We ran r2SCAN on a Zn atom (bonded to 4 O; 3.08 Å from the defect) at an O vacancy holding one H (charge -1; as H on metal; the missing O was bonded to 1 In, 1 Ga and 2 Zn; nearest metals Zn at 1.7 Å, Ga at 2.0 Å, Zn at 2.3 Å, In at 2.5 Å and Zn at 3.2 Å) in low-density amorphous InGaZnO4 (4.75 g/cm³) (remark: such values missed their lab check; a learned potential made the glass; it may ionize in a larger cell; metals trap two of the electrons, and in HSE06 such forms are almost never as stable as charge +1; the sign means little, as η is near 1) and found that its ⁶⁷Zn quadrupole coupling constant (C_Q) is 24.3 MHz and its asymmetry parameter η of the electric field gradient tensor is 0.97.
We ran LAK on r2SCAN geometries on a Zn atom (bonded to 4 O; 3.15 Å from the defect) at an O vacancy (charge +2; the missing O was bonded to 1 In and 2 Zn; nearest metals In at 2.3 Å, Zn at 2.6 Å, Zn at 2.9 Å, Zn at 2.9 Å and Zn at 3.1 Å) in amorphous In-Ga-Zn oxide (In:Ga:Zn = 1:3:6) (remark: such values missed their lab check; a learned potential made the glass) and found that its ⁶⁷Zn quadrupole coupling constant (C_Q) is 19.6 MHz.